{"formula": "bare C54-TiSi2(001)", "case": "Mo atom (in F4Mo; bonded to 4 F, and to 2 Si of the surface) of reacted MoF6 (split into F4Mo (on Si and Ti) and 2 × F (on Ti)), coverage 0.64 per nm²", "xc": "r2SCAN+rVV10", "remark": "the thin slab distorts; the surface is metastable, as it has a lower form; other products may be lower", "shortest bond length Mo-F [Å]": 1.89, "longest bond length Mo-F [Å]": 2.07, "shortest bond length Mo-Si (to the surface) [Å]": 2.49, "longest bond length Mo-Si (to the surface) [Å]": 2.50, "height above the adsorbate-free surface's top heavy atom [Å]": 1.9}